First-principles data

- Cr$_{2}$SeTe (space group Pmn2$_{1}$), +2.4% uniaxial strain along [100]: PBEsol near-Fermi-level density of states (DOS, window half-width ≈ 0.2 eV) 0.704 states/eV per atom, largest local spin magnetic moment μ$_{spin}$ 3.273 Bohr magnetons, strain energy per atom 1.682 meV atom⁻¹, σ$_{uniaxial}$ (tensile > 0) 1.116 GPa
- Cu3Au-type MnNi$_{3}$: PBE near-Fermi-level density of states (DOS, window half-width ≈ 0.2 eV) 1.006 states/eV per atom, mean Fermi velocity ⟨v$_{F}$⟩ 2.403 10⁵ m/s, spin polarization near E$_{F}$ 5.13 %, largest local spin magnetic moment μ$_{spin}$ 3.131 Bohr magnetons; vs experiment: ordered moment 3.18 μB (powder, for Mn, ordered, W = 0.905, neutron diffraction)
- MgSiAs$_{2}$ (space group R$\bar{3}$m): rSCAN near-Fermi-level density of states (DOS, window half-width ≈ 0.2 eV) 0.369 states/eV per atom, mean Fermi velocity ⟨v$_{F}$⟩ 6.493 10⁵ m/s
- cubic perovskite LaTiO$_{3}$: PBE near-Fermi-level density of states (DOS, window half-width ≈ 0.2 eV) 0.426 states/eV per atom